Within revTPSS, Ru2Ni3Al3Si2 in Amm2 (remark: doubtful: it includes the strain energy of another functional's geometry) is found to have a formation energy referenced to the Cmmm phases of Ru2Ni3Al5 and Ru2Ni3Si5 of -69.54 meV per atom.